crystal  space group  system  functional  remark  surface formation energy [J/m^2]
AlNbN<sub>2</sub>(11-20) slab  R-3m  film thickness 5.8 Å  DFT (LDA)  doubtful: it includes the strain energy of another functional's geometry  3.2